Calculated properties

Q: What does RPBE//rev-vdW-DF2 give for a layer of H adatoms on tetragonal MoSi₂(110) with Mo/Si termination (surface cell area 1.25 nm²) (remark: not checked against measurements; the surface itself rearranges)?
A: The integral formation energy per adsorbate at 16.8 nm⁻², referred to gaseous H₂ is -0.03 eV.

Q: What does optB88-vdW//rev-vdW-DF2 give for the OH/NiSi(010) adlayer (Ni/Si-terminated substrate, axes b < a < c) (surface cell area 1.16 nm²) (remark: not checked against measurements; the surface itself rearranges; may be far too high, as forms that rebuild the surface were set aside)?
A: The mean reaction energy per adsorbate for forming the adlayer from H₂O(g) and H₂(g), at 13.9 nm⁻² is -0.94 eV.

Task: estimate the r2SCAN+rVV10//rev-vdW-DF2 result for an atomic carbon overlayer on the molybdenum/nitrogen-terminated (001) facet of beta-phase Mo₂N (surface cell area 1.08 nm²) (remark: not checked against measurements; the surface itself rearranges).
Answer: mean reaction energy per adsorbate for forming the adlayer from CH₄(g) and H₂(g), at 6.5 nm⁻² 1.14 eV and mean reaction energy per adsorbate for forming the adlayer from CH₄(g) and H₂(g), at 7.4 nm⁻² 1.25 eV

Q: What does RPBE//rev-vdW-DF2 give for I adatom overlayer on Co/Si-terminated CoSi(100) (surface cell area 1.17 nm²) (remark: not checked against measurements)?
A: The integral formation energy per adsorbate at 0.9 nm⁻², referred to gaseous I2 is -1.19 eV, the integral formation energy per adsorbate at 1.7 nm⁻², referred to gaseous I2 is -1.19 eV, the integral formation energy per adsorbate at 2.6 nm⁻², referred to gaseous I2 is -1.17 eV, the integral formation energy per adsorbate at 3.4 nm⁻², referred to gaseous I2 is -1.16 eV, the integral formation energy per adsorbate at 4.3 nm⁻², referred to gaseous I2 is -1.14 eV and the integral formation energy per adsorbate at 5.1 nm⁻², referred to gaseous I2 is -1.12 eV.

Task: estimate the optB88-vdW//rev-vdW-DF2 result for an adlayer of atomic Br on Hf/N-terminated HfN(100) (1.03 nm² cell) (remark: not checked against measurements; lies above a mixture of thinner and denser layers in rev-vdW-DF2; the program warned about an electronic state).
Answer: integral formation energy per adsorbate at 6.8 nm⁻², referred to gaseous Br₂ -2.76 eV

Task: estimate the optB88-vdW//rev-vdW-DF2 result for an adsorbed NH layer on Sc/Si-terminated ScSi(010) (lattice constants c < a < b) (surface cell area 1.16 nm²) (remark: not checked against measurements).
Answer: mean reaction energy per adsorbate for forming the adlayer from NH₃(g) and H₂(g), at 0.9 nm⁻² -0.54 eV, mean reaction energy per adsorbate for forming the adlayer from NH₃(g) and H₂(g), at 3.4 nm⁻² -0.75 eV and mean reaction energy per adsorbate for forming the adlayer from NH₃(g) and H₂(g), at 11.2 nm⁻² -0.70 eV

Q: What does rev-vdW-DF2 give for a homoepitaxial Ni adatom layer on Ni(111) (surface cell area 0.85 nm²) (remark: not checked against measurements; lies above a mixture of thinner and denser layers in rev-vdW-DF2)?
A: The average formation energy per adsorbate with respect to solid Ni, 4.7 adsorbates/nm² is 0.73 eV, the average formation energy per adsorbate with respect to solid Ni, 7.1 adsorbates/nm² is 0.58 eV, the average formation energy per adsorbate with respect to solid Ni, 9.4 adsorbates/nm² is 0.42 eV, the average formation energy per adsorbate with respect to solid Ni, 11.8 adsorbates/nm² is 0.35 eV, the average formation energy per adsorbate with respect to solid Ni, 14.2 adsorbates/nm² is 0.23 eV and the average formation energy per adsorbate with respect to solid Ni, 16.5 adsorbates/nm² is 0.14 eV.

Q: What does optB88-vdW//rev-vdW-DF2 give for SiH₃ adsorbed on IrSi(011) with Si termination (axes b < a < c) (surface cell area 1.57 nm²) (remark: not checked against measurements)?
A: The mean reaction energy per adsorbate for forming the adlayer from SiH₄(g) and H₂(g), at 2.5 nm⁻² is -1.27 eV, the mean reaction energy per adsorbate for forming the adlayer from SiH₄(g) and H₂(g), at 3.8 nm⁻² is -1.19 eV, the mean reaction energy per adsorbate for forming the adlayer from SiH₄(g) and H₂(g), at 5.1 nm⁻² is -1.14 eV, the mean reaction energy per adsorbate for forming the adlayer from SiH₄(g) and H₂(g), at 7.6 nm⁻² is -0.77 eV, the mean reaction energy per adsorbate for forming the adlayer from SiH₄(g) and H₂(g), at 8.9 nm⁻² is -0.59 eV and the mean reaction energy per adsorbate for forming the adlayer from SiH₄(g) and H₂(g), at 10.2 nm⁻² is -0.44 eV.